Calculated properties

- Na2 O2 V1 (space group C2/m): r2SCAN volume 13.8 Å3/atom
- RhP2 (rhodium diphosphide) (space group Pa-3): PBE magnetic moment per atom 0.00 μ_B/atom